| compound | theory | remark | log10 of an upper bound on the rate constant in cm³ molecule⁻¹ s⁻¹ (100 °C, high-pressure limit) | log10 of an upper bound on the rate constant in cm³ molecule⁻¹ s⁻¹ (200 °C, high-pressure limit) | log10 of an upper bound on the rate constant in cm³ molecule⁻¹ s⁻¹ (300 °C, high-pressure limit) | log10 of an upper bound on the rate constant in cm³ molecule⁻¹ s⁻¹ (400 °C, high-pressure limit) |
|---|---|---|---|---|---|---|
| metathesis reaction MoOF4 + Al(CH3)2Cl → MoOClF3 + Al(CH3)2F in the gas phase | collision-limit rate theory on CCSD(T)//ωB97X-D3(BJ) | not checked against measurements; no saddle was found, and the real rate may be far lower | -9.6 | -9.5 | -9.5 | -9.4 |